Calculated properties

DFT-r2SCAN gives Si on Ge's site next to Si on Ge's site in α-quartz GeO2 (P3121) (charge 0, C1 symmetry, local vibrational mode: the 16th highest of 16, in a phonon gap) (remark: its lab check passed, but had no case like this) a harmonic isotope shift for ²⁸Si → ³⁰Si at both Si atoms of the defect of -1.4 1/cm.
DFT-r2SCAN gives O at the C position next to B at the C position (O_{C}–B_{C}) in 3C-carborundum (F-43m, no. 216) (3C polytype, charge +1, Cs symmetry, local vibrational mode: the only one, mainly a stretch of Si-B) (remark: may lie within the host's longitudinal optical band) an isotopic shift Δν in the harmonic approximation (¹⁰B relative to ¹¹B at the B atom of the defect) of 32.1 1/cm.